* NaSr2AlP3 (C2/m): r2SCAN meta-GGA G-modulus 32.9 GPa, modulus of elasticity 80.8 GPa, Poisson's ratio 0.23, density 3.14 g cm⁻³, hydrostatic bulk modulus 49.3 GPa, A^U 0.09
* LaNi4Sr (F-43m, #216): r2SCAN meta-GGA reflectivity (450 nm) 54 %, reflectivity (550 nm) 51 %, reflectivity (633 nm) 55 %, reflectivity (650 nm) 55 %
* HfNi6Sc5 (Immm, #71): r2SCAN meta-GGA plasma frequency 5.50 eV, rms electron group velocity at EF 5.15 ×10⁵ m/s, product of resistivity and mean free path 8.74 ×10⁻¹⁶ Ω m², lowest plasma frequency ωp 5.15 eV, maximum Drude plasma frequency 5.79 eV, best-axis ρλ 7.99 ×10⁻¹⁶ Ω m²
* CoCsLiSe2 (I-4m2, #119): r2SCAN+rVV10 mean Cs Bader volume 35.3 Å³, mean Li Bader volume 3.3 Å³, mean Co Bader volume 14.9 Å³, mean Se Bader volume 35.1 Å³
* Na2P2S6Tl2 (C2/m, #12): r2SCAN+rVV10 effective electron mass at 7° to the ab-plane normal 0.35 m₀, electron effective mass along the b axis 0.43 m₀, effective mass mn* for electrons 7° away from the a axis 1.5 m₀
* CrF6H8N2 (P-3m1, #164): r2SCAN+U+rVV10 formation energy -1.5 eV per atom
* MnSiTa4 (P4/mcc, #124): r2SCAN meta-GGA average volume per atom 16 Å³/atom
* AlPt5Sb (P4/mmm, #123): r2SCAN meta-GGA number of electrons in occupied 5d states per Pt atom 9.0, occupied Pt 5d band centre relative to EF -3.61 eV, number of electrons in occupied 3p states per Al atom 2.1, occupied Al 3p band centre relative to EF -5.15 eV, number of electrons in occupied 5s states per Sb atom 1.6, occupied Sb 5s band centre relative to EF -10.79 eV
* Al2LaZn2 (I4/mmm, #139): r2SCAN meta-GGA average imaginary part of the interband relative permittivity (800–2500 nm) 30
* AsCu2Pd3 (Cmmm, #65): r2SCAN meta-GGA number of electrons in occupied 4d states per Pd atom 9.3, occupied Pd 4d band centre relative to EF -3.20 eV, number of electrons in occupied 3d states per Cu atom 9.8, occupied Cu 3d band centre relative to EF -2.38 eV, number of electrons in occupied 4s states per As atom 1.7, occupied As 4s band centre relative to EF -11.37 eV
* KZr2(AsO4)3 (R-3c): r2SCAN meta-GGA splitting of the top two valence bands 0.00 eV
* MgNiRhZn (F-43m, #216): r2SCAN meta-GGA average volume per atom 13 Å³/atom
* In12Pd7Sr2 (P-6, #174): r2SCAN meta-GGA maximum ρλ over the transport axes 40.5 ×10⁻¹⁶ Ω m²
* Cs3RbCd2F9 (P-3m1): r2SCAN meta-GGA rubidium electric field gradient (Vzz) -4.57 ×10²¹ V/m², electric field gradient asymmetry η at the rubidium nucleus 0.00, magnitude of CQ(Rb) 14.7 MHz, highest nuclear quadrupole resonance frequency of rubidium 7.37 MHz, cadmium electric field gradient (Vzz) 1.59 ×10²¹ V/m², electric field gradient asymmetry η at the cadmium nucleus 0.00
* InP2S6Tl (P-1, #2): HSE06 hybrid DFT theoretical direct gap Eg^dir 2.93 eV, theoretical band gap with SOC 2.73 eV, theoretical minimum direct band gap with spin-orbit coupling 2.89 eV
* Br6LiNp (R-3, #148): r2SCAN+rVV10 energy separation to the next valence band of the same spin 0.09 eV